a-InGaZnO (In:Ga:Zn = 1:1:4), hydroxyl's O at interstitial H (charge +1) by HSE06 ΔSCF on r²SCAN geometries (remark: a learned potential made the glass; some sites include a lasting rearrangement of the glass) => scatter (1σ) of the core-level O 1s binding-energy shift (over 15 sites) 0.50 eV
amorphous indium gallium oxide with an atomic In:Ga ratio of 2:1, hydroxyl's O at interstitial H (charge +1) by HSE06 ΔSCF on r²SCAN geometries (remark: a learned potential made the glass; some sites include a lasting rearrangement of the glass) => scatter (1σ) of the core-level O 1s binding-energy shift (over 8 sites) 0.35 eV
amorphous indium gallium oxide with an atomic In:Ga ratio of 3:1, hydroxyl's O at an O vacancy holding two H (charge +2) by r²SCAN ΔSCF (remark: a learned potential made the glass; some sites include a lasting rearrangement of the glass) => scatter (1σ) of the core-level O 1s binding-energy shift (over 4 sites) 0.47 eV
amorphous indium zinc oxide with an atomic In:Zn ratio of 1:2, O atom (of those within 4 Å) whose 1s level changes most at an O vacancy holding one H (charge +1) by r²SCAN ΔSCF (remark: not checked against measurements; a learned potential made the glass; some sites include a lasting rearrangement of the glass) => scatter (1σ) of the core-level O 1s binding-energy shift (over 6 sites) 0.23 eV
amorphous In-Ga-Zn oxide (In:Ga:Zn = 3:1:2), hydroxyl's O at interstitial H (charge +1) by HSE06 ΔSCF on r²SCAN geometries (remark: a learned potential made the glass; some sites aren't minima in HSE06; some sites include a lasting rearrangement of the glass) => scatter (1σ) of the core-level O 1s binding-energy shift (over 22 sites) 0.36 eV
a-InGaZnO (In:Ga:Zn = 5:1:6), O atom (of those within 4 Å) whose 1s level changes most at interstitial H (charge -1) by LAK ΔSCF on r²SCAN geometries (remark: not checked against measurements; a learned potential made the glass; some sites include a lasting rearrangement of the glass; most sites probably have a lower form) => scatter (1σ) of the core-level O 1s binding-energy shift (over 16 sites) 0.39 eV
amorphous indium zinc oxide with an atomic In:Zn ratio of 5:1, hydroxyl's O at interstitial H (charge -1; with two electrons trapped on metals) by HSE06 ΔSCF on r²SCAN geometries (remark: a learned potential made the glass; most sites may ionize in a larger cell; most sites include a lasting rearrangement of the glass; most sites are probably less stable than at charge +1) => scatter (1σ) of the core-level O 1s binding-energy shift (over 8 sites) 0.40 eV
a-InGaZnO (In:Ga:Zn = 1:1:2), O atom (of those within 4 Å) whose 1s level changes most at an O vacancy holding one H (charge +1) by HSE06 ΔSCF on r²SCAN geometries (remark: not checked against measurements; a learned potential made the glass; some sites include a lasting rearrangement of the glass) => scatter (1σ) of the core-level O 1s binding-energy shift (over 17 sites) 0.45 eV
InGaZnO4 in the amorphous phase, O atom (of those within 4 Å) whose 1s level changes most at an O vacancy (charge +2) by r²SCAN ΔSCF (remark: not checked against measurements; a learned potential made the glass; some sites include a lasting rearrangement of the glass) => scatter (1σ) of the core-level O 1s binding-energy shift (over 64 sites) 0.38 eV
Ga2O3 in the amorphous phase, O atom (of those within 4 Å) whose 1s level changes most at interstitial H (charge -1) by HSE06 ΔSCF on r²SCAN geometries (remark: not checked against measurements; a learned potential made the glass; some sites aren't minima in HSE06; some sites include a lasting rearrangement of the glass; most sites probably have a lower form) => scatter (1σ) of the core-level O 1s binding-energy shift (over 16 sites) 0.56 eV
a-InGaZnO (In:Ga:Zn = 3:1:1), O atom (of those within 4 Å) whose 1s level changes most at an O vacancy holding one H (charge -1; with two electrons trapped on metals) by r²SCAN ΔSCF (remark: not checked against measurements; a learned potential made the glass; most sites may ionize in a larger cell; some sites include a lasting rearrangement of the glass; most sites are probably less stable than at charge +1) => scatter (1σ) of the core-level O 1s binding-energy shift (over 9 sites) 0.50 eV
amorphous gallium zinc oxide with an atomic Ga:Zn ratio of 1:5, O atom (of those within 4 Å) whose 1s level changes most at interstitial H (charge -1) by r²SCAN ΔSCF (remark: not checked against measurements; a learned potential made the glass; some sites include a lasting rearrangement of the glass; most sites probably have a lower form) => scatter (1σ) of the core-level O 1s binding-energy shift (over 8 sites) 0.56 eV